DFT results

A vacancy of O next to a vacancy of O in hexagonal La2O3 in P-3m1 (charge -2, spin 1, on the O site with 6 La at a mean 2.73 Å and the O site with 4 La at a mean 2.39 Å, about Cs symmetry, nucleus: La with 6 O at 2.35 to 2.77 Å, 3.74 Å from the atom with the most spin) was studied in r²SCAN on HSE06 geometries (remark: hardly checked against measurements for such a metal; the orbital term is left out, and may be large; the isotropic part lacks core polarization), where its isotropic part of the ¹³⁹La hyperfine tensor equals 68.7 MHz and its anisotropic HF constant b of ¹³⁹La (defined by A∥ = a + 2b) equals 8.25 MHz.